Computed values

Crystal & Space group & Case & Functional & Result \\
\hline
MnFePt3Ni3 & P-4m2 & Ti substituting for Mn, 1 in 4 & SevenNet-l3i5 (machine-learned potential) & substitution energy E_sub -2.09 eV \\
monoclinic Y-Co-Sn compound Y3Co2Sn3(010) & C2/m, no. 12 & 6.5 Å film & HSE12s & D(E) averaged from about 0.2 eV below to about 0.2 eV above EF 0.467 states/eV per atom \\